Calculations on trigonal ordered Si₀.₅Sn₀.₅ [P3m1] (biaxial ε∥ = +1%, (112̄0) plane) with PBE yield a mean atomic volume of 28.4 Å3/atom.